a crystalline CdTi gate on a-HfO2, interfacial oxygen 2 nm⁻² was studied in DFT-r2SCAN (remark: a learned potential made the glass), where its work function of the parted electrode equals 4.125 eV and its unrelaxed work of separation equals 3.398 J/m². a crystalline CuRh gate on a-HfO2, interfacial oxygen 7 nm⁻² was studied in DFT-r2SCAN (remark: a learned potential made the glass), where its work function of the parted electrode equals 6.166 eV and its unrelaxed work of separation equals 1.892 J/m². Within DFT-r2SCAN, a crystalline Nb3WC4 gate on a-HfSiO4, interfacial oxygen 2 nm⁻² (remark: a learned potential made the glass) is found to have a work function of the parted electrode of 5.448 eV and a unrelaxed work of separation of 1.809 J/m². a crystalline Hf3YC4 gate on a-HfO2, interfacial oxygen 4.5 nm⁻² was studied in DFT-r2SCAN (remark: a learned potential made the glass), where its work function of the parted electrode equals 4.545 eV. Within DFT-r2SCAN, crystalline Ir3Ta on amorphous ZrO2 with 2 O/nm² between them (remark: a learned potential made the glass) is found to have a work function of the parted electrode of 5.518 eV and a unrelaxed work of separation of 3.392 J/m². a W3Tl gate on a-ZrO2 was studied in DFT-r2SCAN (remark: a learned potential made the glass), where its work function of the parted electrode equals 4.254 eV and its unrelaxed work of separation equals 0.959 J/m². an Al3Ca gate on a-HfO2 was studied in DFT-r2SCAN (remark: a learned potential made the glass), where its work function of the parted electrode equals 2.788 eV and its unrelaxed work of separation equals 2.040 J/m². a LaNi gate on a-Al2O3 was studied in DFT-r2SCAN (remark: a learned potential made the glass), where its work function of the parted electrode equals 2.566 eV and its unrelaxed work of separation equals 2.635 J/m². crystalline Zr3MoC4 on amorphous HfO2 with 4.5 O/nm² between them was studied in DFT-r2SCAN (remark: a learned potential made the glass), where its work function of the parted electrode equals 4.857 eV. Within DFT-r2SCAN, largely disordered La3Ru on amorphous ZrO2 with 2 O/nm² between them (remark: a learned potential made the glass) is found to have a work function of the parted electrode of 2.718 eV and a unrelaxed work of separation of 4.545 J/m². crystalline Ti3AlN4 on amorphous HfO2 with 2 O/nm² between them was studied in DFT-r2SCAN (remark: a learned potential made the glass), where its work function of the parted electrode equals 4.614 eV and its unrelaxed work of separation equals 3.327 J/m². a Ti3Al gate on a-ZrO2 was studied in DFT-r2SCAN (remark: a learned potential made the glass), where its work function of the parted electrode equals 3.579 eV and its unrelaxed work of separation equals 4.189 J/m². largely disordered Be3Sc on amorphous Al2O3 with 2 O/nm² between them was studied in DFT-r2SCAN (remark: a learned potential made the glass), where its work function of the parted electrode equals 3.515 eV and its unrelaxed work of separation equals 3.198 J/m². Within DFT-r2SCAN, a crystalline CrRu gate on a-ZrO2, interfacial oxygen 4.5 nm⁻² (remark: a learned potential made the glass) is found to have a work function of the parted electrode of 5.337 eV and a unrelaxed work of separation of 2.491 J/m². a largely disordered NiZr gate on a-HfO2, interfacial oxygen 4.5 nm⁻² was studied in DFT-r2SCAN (remark: a learned potential made the glass), where its work function of the parted electrode equals 3.953 eV. crystalline VN on amorphous ZrO2 with 2 O/nm² between them was studied in DFT-r2SCAN (remark: a learned potential made the glass), where its work function of the parted electrode equals 4.868 eV and its unrelaxed work of separation equals 3.387 J/m². Within DFT-r2SCAN, a crystalline TaC gate on a-Al2O3, interfacial oxygen 2 nm⁻² (remark: a learned potential made the glass) is found to have a work function of the parted electrode of 5.454 eV and a unrelaxed work of separation of 2.902 J/m². a crystalline Mo3Cu gate on a-ZrO2, interfacial oxygen 4.5 nm⁻² was studied in DFT-r2SCAN (remark: a learned potential made the glass), where its work function of the parted electrode equals 5.271 eV and its unrelaxed work of separation equals 2.651 J/m². a crystalline W3HfN4 gate on a-Al2O3, interfacial oxygen 4.5 nm⁻² was studied in DFT-r2SCAN (remark: a learned potential made the glass), where its work function of the parted electrode equals 5.594 eV. Within DFT-r2SCAN, a Sn3Hf gate on a-ZrO2 (remark: a learned potential made the glass) is found to have a work function of the parted electrode of 3.937 eV and a unrelaxed work of separation of 1.421 J/m². a crystalline Hf3ZrN4 gate on a-ZrO2, interfacial oxygen 2 nm⁻² was studied in DFT-r2SCAN (remark: a learned potential made the glass), where its work function of the parted electrode equals 4.797 eV and its unrelaxed work of separation equals 4.780 J/m². a NiSi gate on a-HfSiO4 was studied in DFT-r2SCAN (remark: a learned potential made the glass), where its work function of the parted electrode equals 4.695 eV and its unrelaxed work of separation equals 0.606 J/m². Within DFT-r2SCAN, a crystalline V3MoN4 gate on a-Al2O3, interfacial oxygen 2 nm⁻² (remark: a learned potential made the glass) is found to have a work function of the parted electrode of 4.738 eV and a unrelaxed work of separation of 2.258 J/m². Within DFT-r2SCAN, a WY gate on a-HfO2 (remark: a learned potential made the glass) is found to have a work function of the parted electrode of 2.971 eV and a unrelaxed work of separation of 3.332 J/m².